With hybrid DFT (HSE06), we obtain for K$_5$PuO$_6$ (C2/m) a computed least direct gap of 3.56 eV.